{"formula": "HfMnB4", "sg": "P6/mmm", "xc": "r²SCAN", "volume [Å³ per atom]": 8.9}
{"formula": "LiHgSeBr", "sg": "Pmm2", "xc": "a calculation of effective masses (r2SCAN on HSE06's structure, without spin-orbit coupling)", "mean hole mass [mₑ]": 0.36, "density-of-states mass of the electrons [mₑ]": 0.26, "electron mass in the lightest direction [mₑ]": 0.12, "electron mass in the heaviest direction [mₑ]": 0.51, "electrons' distance to the next band at their edge [eV]": 1.63, "density-of-states mass of the holes [mₑ]": 1.06}
{"formula": "BaAl3Ge", "sg": "I4mm", "case": "wavelength: 200, thickness: 10", "xc": "r²SCAN", "least plasma energy over polarisations [eV]": 3.40, "reflectance at 200 nm [%]": 65, "plasmonic quality −ε1/ε2 at 200 nm": 1.53, "lightness L*": 81, "redness a*": 0.00, "yellowness b*": -1}
{"formula": "NaZnSb", "sg": "Pnma", "xc": "HSE", "theoretical band gap [eV]": 0.89}
{"formula": "Pb(SCN)2", "sg": "C2/c", "xc": "r2SCAN+rVV10", "static dielectric constant": 20.7}
{"formula": "Mn2Cu4GaAl", "sg": "R-3m", "xc": "r²SCAN", "density [g/cm³]": 7.40, "energy above competing phases [meV/atom]": 22, "cohesive energy [eV/atom]": 3.74, "states at Fermi level [per eV per atom]": 0.31}
{"formula": "HfTeI", "sg": "P-1", "xc": "optB86b-vdW", "net magnetic moment [μB per atom]": 0.00}
{"formula": "RuAsSe", "sg": "P21/c", "xc": "an independent-particle absorption spectrum (r2SCAN+rVV10, shifted to HSE06's gap)", "limiting solar efficiency of a film 100 nm thick [%]": 18.5, "birefringence at 589 nm": 0.691, "refractive index at 589 nm": 4.74, "theoretical height of the onset of absorption above the band gap [eV]": 0.43}
{"formula": "BaAs2", "sg": "P21/c", "xc": "r2SCAN+rVV10 with independent particles and HSE06's gap", "electronic permittivity by independent particles": 10.75, "spread of the onset of absorption between polarisations [eV]": 0.36, "limiting solar efficiency of a film 500 nm thick [%]": 22.5, "absorption coefficient at 589 nm [per μm]": 18.92}
{"formula": "Re6Sn3As11", "sg": "R3m", "case": "element: Sn", "xc": "a learned potential, harmonic, on a structure that the potential relaxed and DFT didn't", "lowest optical phonon at Γ (negative if imaginary) by a learned potential [cm⁻¹]": 82, "highest phonon at Γ without the LO shift by a learned potential [cm⁻¹]": 268, "lowest phonon among the waves that double the cell (negative if imaginary) by a learned potential [cm⁻¹]": 70, "most imaginary phonon (negative, or 0 if there is none) by a learned potential [cm⁻¹]": 0, "top of the phonon spectrum by a learned potential [cm⁻¹]": 277, "mean phonon frequency by a learned potential [cm⁻¹]": 184}
{"formula": "PbMg2SnO6", "sg": "R3", "xc": "HSE", "theoretical least direct gap [eV]": 3.38, "density [g/cm³]": 6.71, "energy above competing phases [meV/atom]": 21}
{"formula": "Ti3O5", "sg": "C2/m", "xc": "r²SCAN", "density [g/cm³]": 4.29, "states at Fermi level [per eV per atom]": 0.39, "measured": "density 4.24 g/cm³ (298 K)"}